[r²SCAN] amorphous InGaZnO₄ (a-InGaZnO₄), O atom (bonded to 2 Ga and 1 Zn; 2.82 Å from the defect) at an O vacancy holding one H (charge -1; as H on metal; the missing O was bonded to 1 Ga and 3 Zn; nearest metals Zn at 1.6 Å, Zn at 1.8 Å, Ga at 1.9 Å, Zn at 2.0 Å and In at 3.4 Å) (remark: not checked against measurements; a learned potential made the glass; metals trap two of the electrons, and in HSE06 such forms are almost never as stable as charge +1; without the cell's charged background, about 0.2 eV higher per unit of positive charge; with the core hole its sign may differ): O 1s XPS binding energy shift (initial-state approximation) referenced to the mean of all O sites in the defect-free film = 0.15 eV, O 1s binding energy shift in the initial-state approximation, relative to the same atom without the defect = 0.05 eV
[r²SCAN] non-crystalline In-Zn oxide of metal composition In:Zn = 1:5, O atom (bonded to 4 Zn; 3.14 Å from the defect) at an O vacancy (charge +2; the missing O was bonded to 2 In and 2 Zn; nearest metals In at 2.4 Å, In at 2.5 Å, Zn at 2.6 Å, Zn at 2.6 Å and Zn at 3.4 Å) (remark: not checked against measurements; a learned potential made the glass; without the cell's charged background, about 0.2 eV higher per unit of positive charge; with the core hole its sign may differ): O 1s XPS binding energy shift (initial-state approximation) referenced to the mean of all O sites in the defect-free film = 0.10 eV, O 1s binding energy shift in the initial-state approximation, relative to the same atom without the defect = 0.07 eV